| Crystal | Symmetry | Case | Functional | Remark | Result |
|---|---|---|---|---|---|
| Sr3RhIn3Sn2 | P31m | neutral Sr vacancy, 27-atom cell | rev-vdW-DF2 | doubtful: the average over energy may be far from the value at the Fermi level itself, and can even change the other way | density of states within about 0.4 eV of the Fermi level 0.597 states/eV per atom |
| Sr₂Ga₂Al | C2/m | copper-for-gallium substitution (Cu_Ga) (9-fold site), 1 out of 12 | r2SCAN meta-GGA | - | density of states within about 0.4 eV of the Fermi level 0.466 states/eV per atom |
| LaIrO₄ | P2₁/c | cobalt-for-iridium substitution (Co_Ir), 1 out of 4 | r2SCAN meta-GGA | doubtful: the cells may be in different spin or electronic states, so their differences needn't come from the stated change | density of states within about 0.4 eV of the Fermi level 0.271 states/eV per atom |
| HfMn2O3 | P-62c | - | SOGGA11 | - | density of states within about 0.4 eV of the Fermi level 0.485 states/eV per atom; spin polarisation near the Fermi level -6.63 %; largest spin moment on one atom 3.633 μB; energy of mixing from HfO and MnO in the P-62m structure -207.7 meV/atom |
| ScAl2Si | I-4m2 | - | HSE06 hybrid DFT | - | density of states within about 0.4 eV of the Fermi level 0.301 states/eV per atom |
| Au₃Cu | Pm-3m | - | r2SCAN+SOC | - | density of states within about 0.4 eV of the Fermi level 0.290 states/eV per atom |
| L12 NbRu₃ | - | palladium-for-niobium substitution (Pd_Nb), 1 out of 8 | AM05 | - | density of states within about 0.4 eV of the Fermi level 1.124 states/eV per atom |
| Y3Co3In | Cmcm | - | r2SCAN meta-GGA | - | density of states within about 0.4 eV of the Fermi level 0.846 states/eV per atom; spin polarisation near the Fermi level -26.94 %; largest spin moment on one atom 1.325 μB |
| Ir₅Co₉ | P3m1 | gold-for-iridium substitution (Au_Ir) (site 3 of 5), Au doping level: 20% | MS-PBEl | - | density of states within about 0.4 eV of the Fermi level 0.984 states/eV per atom; spin polarisation near the Fermi level -22.67 %; net spin moment of the cell 17.55 μB; largest spin moment on one atom 1.933 μB |
| VGa3 | I4/mmm | - | DFT (PBEsol) | - | density of states within about 0.4 eV of the Fermi level 0.338 states/eV per atom |
| La₃Rh₇Au₂ | C2/m | neutral lanthanum-on-rhodium antisite (La_Rh) (6-fold site), supercell of 36 atoms | HSE06 hybrid DFT | - | density of states within about 0.4 eV of the Fermi level 0.514 states/eV per atom |
| pentaniobium trisilicide | Fmmm | titanium-for-silicon substitution (Ti_Si) (10-fold site), 1 out of 12 | r2SCAN meta-GGA | - | density of states within about 0.4 eV of the Fermi level 0.426 states/eV per atom |
| BaMg2AuZn | I4mm | neutral Ba vacancy, 25-atom cell | HSE06 hybrid DFT | - | density of states within about 0.4 eV of the Fermi level 0.549 states/eV per atom |
| Cs₂TlMnCl₆ | Fm-3m | neutral chlorine vacancy (V_Cl), supercell of 40 atoms | DFT (PBEsol) | - | density of states within about 0.4 eV of the Fermi level 0.156 states/eV per atom; spin polarisation near the Fermi level 99.98 %; net spin moment of the cell 17 μB; largest spin moment on one atom 3.973 μB |
| CV₂ | P-3m1 | - | r2SCAN meta-GGA | - | density of states within about 0.4 eV of the Fermi level 0.525 states/eV per atom |
| FeIr2 | P21/m | - | DFT (PBEsol) | - | density of states within about 0.4 eV of the Fermi level 1.081 states/eV per atom; largest spin moment on one atom 2.241 μB |
| Sr₃Ag | R-3c | - | r2SCAN meta-GGA | - | density of states within about 0.4 eV of the Fermi level 0.878 states/eV per atom |
| Ta₂MoSi₂C₅ | P3m1 | boron-for-silicon substitution (B_Si) (site 1 of 2), 1 out of 8 | HSE06 hybrid DFT | - | density of states within about 0.4 eV of the Fermi level 0.338 states/eV per atom |
| La3ZnO | Imma | neutral C interstitial, 30-atom cell | TM | doubtful: the cell, or its vacuum, may be too small for this result | density of states within about 0.4 eV of the Fermi level 0.728 states/eV per atom |
| Au₃Sb₂ | Ibam | arsenic-for-antimony substitution (As_Sb), 1 out of 12 | SOGGA11 | - | density of states within about 0.4 eV of the Fermi level 0.412 states/eV per atom |
| ordered ScTe₀.₅Se₀.₅ | P-6m2 | - | HSE06 hybrid DFT | - | density of states within about 0.4 eV of the Fermi level 0.508 states/eV per atom |
| C49 TiSi2 | Cmcm | Sb substituting for Si (12-fold site), 1 in 36 | HSE06 hybrid DFT | - | density of states within about 0.4 eV of the Fermi level 0.231 states/eV per atom |
| Mg₆Sn₂O | P-3m1 | - | DFT (PBEsol) | - | density of states within about 0.4 eV of the Fermi level 0.271 states/eV per atom; shear modulus (Hill average) 26.08 GPa; Young's modulus (Hill average) 67.94 GPa; elastic constant C11 103.0 GPa; elastic constant C12 35.48 GPa; elastic constant C13 36.22 GPa |
| Ti2IrAl8 | P4/mmm | - | HSE06 hybrid DFT | - | density of states within about 0.4 eV of the Fermi level 0.350 states/eV per atom |
| MoAl4 | Cm | Bi substituting for Al (site 1 of 7), 4.17% Bi | HSE06 hybrid DFT | - | density of states within about 0.4 eV of the Fermi level 0.117 states/eV per atom |
| ordered ScTe₀.₅S₀.₅ | R3m | neutral sulfur-on-tellurium antisite (S_Te), supercell of 28 atoms | r2SCAN meta-GGA | doubtful: the average over energy may be far from the value at the Fermi level itself, and can even change the other way | density of states within about 0.4 eV of the Fermi level 0.399 states/eV per atom |
| AgAl₅ | P4/mmm | - | DFT (PBEsol) | - | density of states within about 0.4 eV of the Fermi level 0.370 states/eV per atom |
| YPtCuGa2 | P4/nmm | Au substituting for Pt, 1 in 6 | r2SCAN meta-GGA | - | density of states within about 0.4 eV of the Fermi level 0.453 states/eV per atom |
| ThSiSe | I4/mmm | Sb substituting for Si, 1 in 10 | HSE12 | - | density of states within about 0.4 eV of the Fermi level 0.143 states/eV per atom |
| Zr₄PtGa₃ | Pmm2 | palladium-for-platinum substitution (Pd_Pt), 1 out of 4 | r2SCAN+SOC | - | density of states within about 0.4 eV of the Fermi level 0.648 states/eV per atom |
| Ag5Cu3 | Cm | neutral Cu vacancy (next to 8 Ag and 4 Cu), 32-atom cell | r2SCAN meta-GGA | - | density of states within about 0.4 eV of the Fermi level 0.273 states/eV per atom |
| YNiZn4 | P-6m2 | - | r2SCAN+rVV10 | - | density of states within about 0.4 eV of the Fermi level 0.515 states/eV per atom |